DFT results

We ran rev-vdW-DF2 on a vacancy of W beside a vacancy of Se in free-standing monolayer 2H-WSe2 (remark: not checked against measurements) and found that its E_bind (> 0 is attractive) for neutral pair from neutral constituents is 1.83 eV.